With rev-vdW-DF2//r²SCAN+rVV10, we obtain for the reaction O-H* + O-AlCl2* → (O)2AlCl* + HCl (later ligand exchange; following O-H* + AlCl3 → O-AlCl2* + HCl; the grafted Al is bonded to one O and one OH of the surface) on SiO2(101) surface (α-cristobalite) bearing 4.9 OH/nm² as single silanols (lateral cell area of 1.63 nm²) (remark: r2SCAN+rVV10 missed its lab check on barriers; a lower path may exist) an activation barrier of 1.17 eV, an E_b,rev referenced to the adsorbed products of 0.02 eV and an overall kinetic barrier for reaction and desorption (largest cumulative climb between any state and a later one) of 1.36 eV.

With HSE06-D3(BJ)//r²SCAN+rVV10, we obtain for the reaction CH3* + H* → CH2* + H2(g) (elimination from an adsorbed fragment; the group's H leaves with the other site's H) at two neighbouring top atoms (Ga-CH3 and Ga-H) on H-terminated GaN(0001) apart from the reaction site (H coverage of 3/4 monolayer, surface supercell of 1.05 nm²) (remark: not checked against measurements) an activation barrier of 2.46 eV and an E_b,rev referenced to the adsorbed products of 0.56 eV.